DFT results

Ca2LaAu3 (space group Cmmm, no. 65)
functional: r2SCAN
remark: metallic, and in good metals electrons carry most of the heat
Pugh's ratio B/G: 2.53
longitudinal sound velocity vL: 3.21 km/s
shear sound velocity: 1.63 km/s
Debye-averaged speed of sound: 1.83 km/s
Debye temperature: 187 K
minimum lattice thermal conductivity: 0.43 W/(m K)

Rb4CuAuAs2 (space group C2/m, no. 12)
functional: r2SCAN+rVV10
atomic volume: 30.8 Å³ per atom

C10H16N10OS2 (space group P-1, no. 2)
functional: r2SCAN+rVV10
average partial charge on carbon by Bader partitioning: 0.70 e
average partial charge on hydrogen by Bader partitioning: 0.36 e
average partial charge on oxygen by Bader partitioning: -1.24 e
average partial charge on nitrogen by Bader partitioning: -1.12 e
average partial charge on sulfur by Bader partitioning: -0.15 e

Rh2PdIn4 (space group I4/mmm)
functional: r2SCAN
spectral reflectance R(λ) at 450 nm: 42 %
spectral reflectance R(λ) at 550 nm: 43 %
spectral reflectance R(λ) at 633 nm: 43 %
spectral reflectance R(λ) at 650 nm: 45 %

KTl2Cl4 (space group C2/m)
functional: r2SCAN+rVV10
mean K Bader volume: 21.2 Å³
mean Tl Bader volume: 28.8 Å³
mean Cl Bader volume: 33.8 Å³

Na3DyY2S6 (space group C2/m)
functional: r2SCAN
remark: 4f levels left out
formation energy relative to the convex hull: 0.0 meV atom⁻¹
density ρ: 3.68 g/cc

LiH3As2O7 (space group C2/m)
functional: r2SCAN shifted to the HSE06 gap
direct-transition absorption onset at α = 1 × 10⁴ cm⁻¹: 6.04 eV
calculated optical absorption onset relative to Eg: 0.32 eV
direct-transition absorption onset at α = 10 × 10⁴ cm⁻¹: 6.70 eV
direct-transition absorption coefficient α(589 nm): 0.00 per μm
ideal solar conversion efficiency of a 0.5 micron thick PV cell without phonon-assisted absorption: 0.0 %

CsPO2N2H4 (space group P4_32_12, no. 96)
functional: r2SCAN
pressure coefficient of the band gap dE_g/dP: 188 meV/GPa
calculated hydrostatic deformation potential of the gap (dE_g/dlnV): -4.24 eV
calculated aV (lowest direct gap): -4.24 eV
bulk modulus (K): 22.5 GPa

Sc2MgPt4In (space group P4/mmm, no. 123)
functional: r2SCAN
3d-projected electron count per Sc site in the occupied bands: 1.8
centre of gravity of the occupied Sc 3d states with respect to the Fermi energy: -3.07 eV
5d-projected electron count per Pt site in the occupied bands: 9.1
centre of gravity of the occupied Pt 5d states with respect to the Fermi energy: -3.53 eV
5s-projected electron count per In site in the occupied bands: 1.2
centre of gravity of the occupied In 5s states with respect to the Fermi energy: -6.70 eV

Rb2Pu(PO4)2 (space group P-3, no. 147)
functional: r2SCAN+U
formation energy from the elements: -2.80 eV atom⁻¹

AsTeAt (space group P3m1, no. 156)
functional: r2SCAN+rVV10
valence-band separation Ev1 − Ev2: 0.36 eV

Pd5SbAs (space group P4/mmm, no. 123)
functional: r2SCAN
ε′(633 nm): -2.8
imaginary relative permittivity (2nk) at 633 nm: 21

Ca2MnPd3Sb4 (space group P-4m2)
functional: r2SCAN
(ρλ)_max (worst transport axis): 56.5 ×10⁻¹⁶ Ω m²
current spin polarisation P: -9 %

BaAuZn (space group P6_3/mmc, no. 194)
functional: r2SCAN
(ρλ)_max (worst transport axis): 15.6 ×10⁻¹⁶ Ω m²

LaYIrGa (space group Amm2, no. 38)
functional: r2SCAN
calculated band gap: 0.00 eV

Ti6C3O2 (space group C2/m, no. 12)
functional: r2SCAN
spectral reflectance R(λ) at 450 nm: 42 %
spectral reflectance R(λ) at 550 nm: 52 %
spectral reflectance R(λ) at 633 nm: 56 %
spectral reflectance R(λ) at 650 nm: 57 %